Calculated properties

RbHTe (P21/m) was studied in SevenNet-0 (machine-learned potential), where its volume equals 35 Å³/atom. Within PBEsol+DMFT, Hf8VMo (P2/m) (1 + 1 superlattice) is found to have a theoretical band gap of 0.0 eV. Within r²SCAN, Y₂Pt₄PbGe (yttrium platinum lead germanide) (P3̄m1) (1 + 1 superlattice) is found to have a density of 12.89 g/cm³, a mean distance to the nearest neighbour of 2.777 Å, a lattice constant a of 4.479 Å, a lattice constant c of 9.175 Å, a mean distance from Pb to its 6 nearest neighbours of 2.755 Å and a mean distance from Ge to its 6 nearest neighbours of 2.687 Å. ordered YIn₀.₅Ga₀.₅CO (P3m1) (2 + 2 superlattice) was studied in HSE12s, where its theoretical band gap equals 2.1 eV. Within HSE, ZnSiAsP (P4̄) (2 + 2 superlattice) is found to have a hole mass (harmonic mean over directions) of 0.288 m_e. Within LAK, ordered Si₀.₅Ge₀.₅O₂ (P222₁) (4 + 4 superlattice) is found to have a mean electron effective mass of 0.68 m_e. ordered Cr₂As₀.₅P₀.₅ (P4/nmm) (2 + 2 superlattice) was studied in PBEsol+SOC (remark: not the ground state), where its net magnetic moment equals 1.2 μB/atom. Nb₆GeSb (P4̄m2) (2 + 2 superlattice) was studied in PET-OMat-S (machine-learned potential), where its shear modulus (Hill average) equals 56.90 GPa, its Young's modulus (Hill average) equals 152.6 GPa, its Poisson's ratio (Hill average) equals 0.341, its longitudinal speed of sound in a polycrystal equals 5.222 km/s, its transverse speed of sound in a polycrystal equals 2.567 km/s and its elastic Debye temperature equals 327.0 K.